{"formula": "TlCd5O(OH)6F5", "sg": "Pm", "case": "(10-1) surface", "xc": "r2SCAN+rVV10", "surface energy [J/m²]": 0.71}
{"formula": "ordered MgIn1.25Ga0.75", "sg": "P-43m", "xc": "DFT-r2SCAN", "density [g/cm³]": 5.17, "cohesive energy [eV/atom]": 2.40, "states at Fermi level [per eV per atom]": 0.221}
{"formula": "V2Mn2C3", "sg": "R-3m", "xc": "DFT-r2SCAN", "net magnetic moment [μB per atom]": 0.00}
{"formula": "Ba2HgAs2", "sg": "Cmc21", "xc": "r2SCAN+rVV10", "density [g/cm³]": 6.45, "energy above competing phases [meV/atom]": -29, "cohesive energy [eV/atom]": 3.35}
{"formula": "BaMgTe2", "sg": "Pnma", "xc": "r2SCAN+rVV10", "shear modulus [GPa]": 19, "Young's modulus [GPa]": 47}
{"formula": "Au6AlP3", "sg": "P-4m2", "xc": "r2SCAN+rVV10", "formation energy [eV per atom]": 0.04}
{"formula": "GaGe2Bi", "sg": "R3m", "xc": "DFT-r2SCAN", "volume [Å³ per atom]": 27.4}
{"formula": "AgFe2F8", "sg": "Pmna", "xc": "DFT-HSE06", "mean altermagnetic splitting in HSE06 [eV]": 0.128}
{"formula": "BaSrGa2Se5", "sg": "C2/c", "xc": "DFT-r2SCAN", "density [g/cm³]": 4.79, "energy above competing phases [meV/atom]": 55, "cohesive energy [eV/atom]": 3.93}
{"formula": "YSc3Te6", "sg": "Fdd2", "xc": "r2SCAN+rVV10", "volume [Å³ per atom]": 30.8}
{"formula": "Sm2MoMn2FeGe4", "sg": "P-4m2", "xc": "DFT-r2SCAN", "shear modulus [GPa]": 64, "Young's modulus [GPa]": 158}
{"formula": "ordered CoI0.5Br1.5", "sg": "C2", "xc": "r2SCAN+U", "net magnetic moment [μB per atom]": 0.00}